Calculated properties

Q: What does PBE0-D3(BJ)/SMD//B3LYP-D4 give for Si–N bond scission by aqueous HF/H<sub>3</sub>PO<sub>4</sub> in the SiN_x model cluster Si(NHSiH<sub>3</sub>)<sub>2</sub>F-NHSiH<sub>3</sub> (associative reaction path, 1 M etchant as a preformed complex, 3 added explicit waters) (remark: this method missed its lab check; no saddle was found, so a constrained structure stands in for it)?
A: The G<sub>rel</sub> of the 1st TS (forming Si–F bond, 25 °C, zero at separated reactants) is 39.3 kJ/mol.

Task: estimate the ωB97M-V/SMD//B3LYP-D4 result for the Si–Si bond-breaking reaction of NH<sub>2</sub>O⁻ with SiH<sub>3</sub>-SiH<sub>3</sub>, a cluster model for silicon, in water (3 extra explicit H2O, [etchant] = 1 M, associative pathway) (remark: this method missed its lab check; no saddle was found, so a constrained structure stands in for it).
Answer: G<sub>rel</sub> of the 1st TS (forming Si–O bond, 25 °C, zero at separated reactants) 22.4 kJ/mol

Task: estimate the r²SCAN-D4/SMD//B3LYP-D4 result for wet-chemical Ge-Si bond oxidation in SiGe (GeH<sub>2</sub>(OH)-SiH<sub>3</sub> cluster) by aqueous H<sub>2</sub>O<sub>2</sub> containing HCl (stepwise oxidation by 1 molar preassociated etchant with 3 added explicit waters) (remark: this method missed its lab check; in ωB97M-V/SMD it lies below a neighboring minimum, so is no barrier from that side).
Answer: ΔG<sub>TS1</sub> referenced to the separate reactants (Si–O bond making and H transfer, T = 25 °C) 54.9 kJ/mol

Task: estimate the DLPNO-CCSD(T)/CBS//B3LYP-D4 plus ωB97M-V/SMD solvation result for the aqueous cleavage of the Si-O bond of Si(SiH3)3-OH (a cluster model of silicon) by acid hydrolysis with H3O⁺ (3 extra explicit H2O, [etchant] = 1 M, associative pathway) (remark: this method missed its lab check; no saddle was found, so a constrained structure stands in for it; in ωB97M-V/SMD it lies below a neighboring minimum, so is no barrier from that side; probably too high, as the hydronium must stay beside the bond).
Answer: G<sub>rel</sub> of the 1st TS (forming Si–O bond, 25 °C, zero at separated reactants) 79.9 kJ/mol